{"formula": "bare Ru(0001)", "case": "reaction HfCl4 → HfCl3* + Cl* at a full inhibitor layer of ethanol (bound by EtOH → C2H5O* + ½ H2; 5.7 per nm²), 1.57 nm² cell, gas at 10 Pa", "xc": "transition-state theory on rev-vdW-DF2//r²SCAN+rVV10", "remark": "not checked against measurements; a higher saddle may lie on the way; from a constrained structure, not a true saddle; the inhibitors move aside, over an unknown barrier; the top may be a constrained point on the way into the layer; with estimated vibrations", "log10 k_fwd (k_fwd in s⁻¹, adsorbed reactant) at 250 °C": 5.8}
{"formula": "TiN(111), with a full layer of O in the places of the next N, and H on one O in three, carrying the product of O-H* + CoCp2 → O-Co(C5H5)* + CpH", "case": "reaction Co(C5H5)* + H2 → CoH* + CpH, cell footprint 0.93 nm²", "xc": "RPBE//r²SCAN+rVV10", "remark": "not checked against measurements; the precursor's own reaction is doubtful; the reference surface isn't in its lowest form", "E_des of the gaseous product [eV]": 0.89}
{"formula": "amorphous SiO2 with 4.1×10¹⁴ OH/cm²", "case": "reaction O-[C3H9Si]* + Mn(iPr-amd)2 → O-Mn(iPr-amd)* + [C3H9Si]iPr-amd (Mn(iPr-amd)2 = bis(N,N'-diisopropylacetamidinato)manganese) at a full inhibitor layer of (dimethylamino)trimethylsilane (bound by SiMe3(NMe2) + H* → SiC3H9* + C2H7N; 2.8 per nm²), cell footprint 1.45 nm²", "xc": "HSE06-D3(BJ)//r²SCAN+rVV10", "remark": "not checked against measurements; one patch of a glass that a learned potential made; the slab has a lower form", "energy change of reaction from isolated reactants to adsorbed products [eV]": 1.29, "reaction energy to the fully separated products, referenced to the separated reactants [eV]": 0.69}
{"formula": "amorphous HfO2 with 6.7 OH per nm²", "case": "reaction [C6H5O3P]H* + Hf(NMe2)4 → [C6H5O3P]Hf(NMe2)3* + HNMe2 (Hf(NMe2)4 = tetrakis(dimethylamido)hafnium) at a full inhibitor layer of phenylphosphonic acid (bound by PhPO3H2 + OH* → PC6H5O3* + H* + H2O; 3.3 per nm²), 1.19 nm² cell, gas at 10 Pa", "xc": "transition-state theory on ωB97M-V//r²SCAN+rVV10", "remark": "not checked against measurements; from a constrained structure, not a true saddle; one patch of a glass that a learned potential made; the separated products may be too high; the top may be a constrained point on the way into the layer; with estimated vibrations", "lg(r_net / s⁻¹) per site, competing pathways excluded, T = 150 °C": -5.4, "lg(r_net / s⁻¹) per site, competing pathways excluded, T = 250 °C": -5.4, "lg(r_net / s⁻¹) per site, competing pathways excluded, T = 350 °C": -5.4}
{"formula": "bare tungsten(110)", "case": "reaction [C5H8N]* + Hf(NMe2)4 → NMe2* + [C5H8N]Hf(NMe2)3* (Hf(NMe2)4 = tetrakis(dimethylamido)hafnium) at a full inhibitor layer of pentanenitrile (bound by BuCN → C5H8N* + ½ H2; 2.7 per nm²), cell footprint 1.48 nm²", "xc": "rev-vdW-DF2//r²SCAN+rVV10", "remark": "not checked against measurements", "energy change of reaction from isolated reactants to adsorbed products [eV]": 0.50}